Calculated properties

the gas-phase reaction Ir(C5Me5)(cod) + NH3 → Ir(NH2)(cod) + C5Me5H (cod: 1,5-cyclooctadiene) was studied in ωB97M(2)//PBE0-D3(BJ) (remark: not checked against measurements; a species has a lower, rearranged form), where its heat of reaction at 298 K (ΔH, negative if exothermic) equals 272.5 kJ/mol.
Within rev-vdW-DF2, CuCl adsorbed on Al-terminated θ-CuAl2(001) precovered with 8.2 Cl per nm² (1.46 nm² cell) (remark: the surface itself rearranges; an adsorbed state may be short-lived; it may split as it lands) is found to have an adsorption-induced work function change of 0.09 eV and a maximum harmonic vibrational wavenumber of the adsorbate of 384 cm-1.
An Au_Hf center in monoclinic HfO2 (total spin moment of 0 μB in the +1 charge state and 1 μB in the 0 charge state, with a metastable structure in the 0 charge state) was studied in DD-r²SCAN (remark: one charge is never the lowest (negative U); from an extrapolated curve; such barriers missed their lab check, and real ones can be far lower), where its height of the crossing point above the initial-state minimum in the configuration coordinate diagram, electron capture at q = +1 equals 2.38 eV.
A surface Ru atom (bonded to O and 9 Ru, and to N of the adsorbate; 1.1 Å below the adsorbate-free surface's top heavy atom; one of 2 alike) beside reacted NF3 (split into FN (on Ru) and 2 × F (on Ru)) on Ru(0001), with a quarter layer of O in hcp hollows (2×2) (coverage 0.99 per nm²) was studied in RPBE ΔSCF on r²SCAN+rVV10 geometries (remark: its lab check passed, but had no case like this; other products may be lower), where its Ru 3d5/2 core-level binding energy relative to EF (calibrated against one experimental peak) equals 280.26 eV and its Ru 3d5/2 CLS relative to the substrate component equals 0.27 eV.
Within transition-state theory on r²SCAN+rVV10, the reaction OH* + aniline → NHPh* + H2O on amorphous WO3 surface bearing 4.1 OH groups per square nanometer, a model of the native oxide on W metal (1.46 nm² slab cell, gas phase at 10 Pa) (remark: this method missed its lab check on sticking probabilities; an upper limit; from a constrained structure, not a true saddle; one patch of a glass that a learned potential made; with estimated vibrations) is found to have a log10 of the attempt frequency for reaction from the adsorbed state in s⁻¹ at 250 °C of 12.9 and a log10 of the rate constant from the adsorbed state in s⁻¹ at 250 °C of -4.1.
The reaction Mo(NtBu)2(NMe2)2 → Mo(NtBu)(NMe2)2* + NtBu* (Mo(NtBu)2(NMe2)2 = bis(tert-butylimido)bis(dimethylamido)molybdenum) at a full inhibitor layer of acetylacetone (enol) (bound by Hacac → C5H7O2* + ½ H2; 2.7 per nm²), less one molecule per cell, on bare W(110) (1.48 nm² cell) was studied in r²SCAN+rVV10 (remark: the inhibitors move aside, over an unknown barrier), where its Mo–N distance between the reacting atoms in the transition state equals 2.33 Å, its Mo–W distance between the reacting atoms in the transition state equals 3.21 Å and its N–W distance between the reacting atoms in the transition state equals 2.19 Å.
the CsCl-type NiAl(110) / C (3.4 atoms/nm²) / CsCl-type NiAl(110) stack (stacking from bottom to top, close-packed rows parallel) was studied in PBEsol + Landauer transport (remark: the same calculation in r2SCAN missed its lab check on sharp joins of pure metals; an idealized interface), where its specific resistance equals 0.322 fΩ m², its ⟨R⟩, average electron reflection probability equals 24.9 % and its ballistic Landauer conductance per unit area equals 0.7741 ×10¹⁵ S/m².
A surface Zr atom (bonded to 5 O, and to 2 F of the adsorbate; 0.7 Å below the adsorbate-free surface's top heavy atom; one of 2 alike) beside reacted F2 (split into 2 × F (on Zr)) on bare monoclinic ZrO2(-111) (coverage 0.75 per nm²) was studied in PBEsol ΔSCF on r²SCAN+rVV10 geometries (remark: its lab check passed, but had no case like this; other products may be lower; less sure for a transition metal in a compound), where its Zr 3d5/2 CLS relative to the substrate component equals 0.53 eV.
Within DFT-r2SCAN, Nb migration by the vacancy mechanism in Nb4N3 (I4/mmm) (self-diffusion) is found to have a relaxation volume in the lowest-energy state of -3.6 Å³ and a relaxation volume at the saddle point of -2.7 Å³.
Within DFT-r2SCAN, an O atom (bonded to 2 In and 2 Zn; 2.84 Å from the defect) at an O vacancy holding two H (charge +2; as one H on metal and a hydroxyl; the missing O was bonded to 1 In, 1 Ga and 2 Zn; nearest metals Ga at 1.8 Å, In at 2.1 Å, Zn at 2.4 Å, Zn at 2.5 Å and In at 3.5 Å) in amorphous InGaZnO4 (cooled at 270 K/ps) (remark: such values missed their lab check; a learned potential made the glass) is found to have a nuclear quadrupole coupling constant C_Q of ¹⁷O of 1.55 MHz and a quadrupole asymmetry parameter η of 0.55.
The coherent (111) twin boundary in Ir (Fm-3m) (3% out-of-plane compression, with work against the resulting constant stress counted in the energy) was studied in LDA on r²SCAN geometries (remark: not checked against measurements), where its fault energy per unit area equals 186 mJ/m².
Interstitial Ag in wurtzite GaN (P63mc) (in its lowest form at each charge) was studied in DFT-HSE06 (remark: not checked against measurements), where its thermodynamic transition level ε(+2/+1) relative to the valence band maximum at a hydrostatic volumetric strain of -1.5% equals 0.227 eV, its thermodynamic transition level ε(+2/+1) relative to the valence band maximum at a hydrostatic volumetric strain of +1.5% equals 0.260 eV, its CTL (+2/+1) referenced to the valence band edge, -2% in-plane biaxial strain on (001) equals 0.100 eV, its CTL (+2/+1) referenced to the valence band edge, +2% in-plane biaxial strain on (001) equals 0.231 eV, its thermodynamic transition level (+2/+1) relative to the valence band maximum, uniaxial stress along [100] giving -1% strain, energetically preferred orientation equals 0.179 eV and its thermodynamic transition level (+2/+1) relative to the valence band maximum, uniaxial stress along [100] giving +1% strain, energetically preferred orientation equals 0.228 eV.